Computed values

* Ru2Mo2Si3Ge (P4mm): r2SCAN meta-GGA density 8.526 g/cm³, mean distance to the nearest neighbour 2.562 Å, lattice constant a 2.958 Å, lattice constant c 12.26 Å
* LaNi3PtIn6 (Amm2): r2SCAN meta-GGA density 9.349 g/cm³, mean distance to the nearest neighbour 2.696 Å, lattice constant a 4.324 Å, lattice constant b 7.628 Å, lattice constant c 12.91 Å, mean distance from the In site to its first shell of neighbours 2.930 Å
* BaAg2MnTe4 (I222, no. 23): DFT (PBEsol) density 6.508 g/cm³, mean distance to the nearest neighbour 2.707 Å, lattice constant a 7.267 Å, lattice constant b 7.830 Å, lattice constant c 8.236 Å, mean distance from the Te site to its 3 nearest neighbours 2.760 Å
* HfRh4Cu2Si (P4/mmm, no. 123): r2SCAN meta-GGA density 11.37 g/cm³, mean distance to the nearest neighbour 2.567 Å, lattice constant a 4.170 Å, lattice constant c 6.258 Å, mean distance from the Cu site to its first shell of neighbours 2.718 Å
* AlIn5P6 (P31m): r2SCAN meta-GGA density 4.402 g/cm³, mean distance to the nearest neighbour 2.474 Å, lattice constant a 7.123 Å, lattice constant c 6.756 Å, mean distance from the P site to its 4 nearest neighbours 2.525 Å
* Mn3VRh4 (Im-3m, no. 229): DFT (PBEsol) density 9.720 g/cm³, mean distance to the nearest neighbour 2.591 Å, lattice constant a 5.985 Å, mean distance from the Mn site to its 12 nearest neighbours 2.725 Å
* Ir3NiCu2 (P4mm, no. 99): r2SCAN meta-GGA density 16.44 g/cm³, mean distance to the nearest neighbour 2.560 Å, lattice constant a 2.696 Å, lattice constant c 10.60 Å, mean distance from the Ir site to its 12 nearest neighbours 2.650 Å
* Mo4Au (Fmmm, no. 69): r2SCAN meta-GGA density 12.05 g/cm³, mean distance to the nearest neighbour 2.717 Å, lattice constant a 3.197 Å, lattice constant b 4.409 Å, lattice constant c 22.71 Å, mean distance from the Mo site to its 14 nearest neighbours 2.923 Å
* SnSc2Se4 (R-3m): r2SCAN+rVV10 density 4.939 g/cm³, mean distance to the nearest neighbour 2.743 Å, lattice constant a 3.958 Å, mean distance from the Sc site to its 6 nearest neighbours 2.749 Å
* Sc8Sn4TeSe3 (R-3m, no. 166): r2SCAN meta-GGA density 5.243 g/cm³, mean distance to the nearest neighbour 2.856 Å, lattice constant a 8.043 Å, lattice constant c 20.34 Å, mean distance from the Sn site to its 6 nearest neighbours 2.889 Å
* NiVF6 (R-3): r2SCAN meta-GGA (remark: not the ground state) density 3.948 g/cm³, mean distance to the nearest neighbour 1.870 Å, lattice constant a 4.937 Å, lattice constant c 13.37 Å, mean distance from the Ni site to its 6 nearest neighbours 1.977 Å
* AgGe2Te3 (C2/c): r2SCAN meta-GGA density 6.872 g/cm³, mean distance to the nearest neighbour 2.900 Å, lattice constant a 7.235 Å, lattice constant b 12.49 Å, lattice constant c 7.220 Å, β of the conventional cell 109.7 °